Simulation summary

Hf<sub>0.5</sub>Zr<sub>0.5</sub>O<sub>2</sub> in the tetragonal P42/nmc structure with Pb replacing 6.25% of the cations, charge-balanced by vacancies on 3.12% of the O sites, cell and ions relaxed to zero stress, single Hf<sub>15</sub>Zr<sub>15</sub>Pb<sub>2</sub>O<sub>62</sub> SQS cell by HSE (remark: not checked against measurements; the tetragonal cell is distorted, and is tetragonal only on average) => computed bandgap (counting any defect levels) 4.46 eV
non-crystalline In–Ga–Zn oxide with [In]:[Ga]:[Zn] = 2:1:1, In atom (bonded to 4 O; to 5 O without the defect; 2.66 Å from the defect) at an O vacancy (charge 0; the missing O was bonded to 4 In; nearest metals In at 1.9 Å, In at 2.2 Å, In at 2.6 Å, In at 2.7 Å and Zn at 3.2 Å) by LAK on r²SCAN geometries (remark: such values missed their lab check, which had only other elements; a learned potential made the glass) => C_Q (e²qQ/h) of ¹¹⁵In -232 MHz